Computed values

compound; symmetry; system; method; remark; result
bixbyite In2O3; Ia-3; Ga on In's site next to Zn on In's site, charge 0, spin 1/2, on the In site with 6 O at a mean 2.18 Å and the In site with 6 O at a mean 2.19 Å, about C1 symmetry, nucleus: Ga with 6 O at 1.97 to 2.12 Å, part of the defect, 2.12 Å from the atom with the most spin; PBEsol on HSE06 geometries; "a lower, rearranged state exists; the isotropic part lacks core polarization"; "⁶⁹Ga isotropic hyperfine coupling -45.7 MHz; Ga-69 dipolar hyperfine constant A_dip (A∥ = A_iso + 2A_dip) 0.45 MHz"
interstitial B at the coincidence interface of B20 CoSi(001) with two sheets of graphene; -; one solute per 0.77 nm² of interface, 4:15 surface-cell match, rotation angle 15°, graphene under 0.8% and -3% in-plane strain; r²SCAN+rVV10; "not checked against measurements; an idealized interface, with no sites tried inside the graphene; r2SCAN probably overstates its magnetism; may not be fully relaxed; the host has moments that may be an artifact; the interface was relaxed in a higher electronic state"; segregation energy at the most stable site, relative to an interstitial site in bulk CoSi (negative = favourable) -1.48 eV
Ga dangling bond (backed by three N) with the Ga replaced by Mg, near the interface of Si3N4 on the polar faces of Al0.25Ga0.75N; -; 0.6 Å inside Al0.25Ga0.75N from interface 1, where its (0001) metal face meets Si3N4; TASK; "one site in one model; a metastable level in HSE06; the defect moves or rebonds away from this site; the same calculation in HSE06 missed its lab check"; (-1/-2) charge transition level above the VBM of Al0.25Ga0.75N 2.78 eV
(111) surface of aluminum, initially bare, with 3.6 chlorine atoms added per square nanometer; -; recoil ejection of Cl from the surface, kick along the outward normal to the Cl atom, which has 1 Cl-Al bond to the surface and is outermost, 0.83 nm² cell at 0 K, one trajectory after a recoil of 4.139 eV, the departing fragment being the kicked atoms with any ligands that hung on them, less any that have broken away; r²SCAN molecular dynamics; -; "maximum restoring force on the departing fragment 2.50 eV/Å; elevation gain of the outgoing fragment where the pull-back force peaks 1.83 angstrom"